Calculated properties

## Rb2TlI3 (Immm, orthorhombic), biaxially strained by +1.5% in the (001) plane, cell otherwise fixed
DFT-HSE06 results
calculated minimum direct band gap: 4.236 eV
strain energy: 1.687 meV/atom
average in-plane normal stress (+ tensile, − compressive): 0.352 GPa

## Hf2SnS3Se3 (P3m1, trigonal), biaxially strained by +3% in the (0001) plane, cell otherwise fixed
r2SCAN+D3(BJ) results
remark: without LO-TO splitting
ω_max(Γ): 327 cm^-1

## LiCdAlTe3 (Cm, monoclinic)
DFT-r2SCAN results
formation energy from the elements: -0.74 eV atom⁻¹

## TiSi2C3 (P3m1)
WC results
remark: doubtful: it includes the strain energy of another functional's geometry
formation energy from the elements: -0.15 eV atom⁻¹

## Ga3Al2N5 (Imm2)
PET-MAD-S 1.6 (machine-learned potential) results
volume: 11.0 Å^3/atom

## V3Ag4 (P6/mmm, hexagonal), at the lattice parameters of V3Pd4
DFT (LDA) results
mean density of states in a window of roughly ±0.2 eV centred on E_F: 0.791 states/eV per atom

## CsAuO (Cmcm, orthorhombic)
MACE-MPA-0 (machine-learned potential) results
remark: doubtful: it relaxed to a cell whose proportions differ from the given one's by over 8%
formation energy from the elements: -0.90 eV atom⁻¹

## zinc blende CoN
DFT (LDA) results
volume: 9.1 Å^3/atom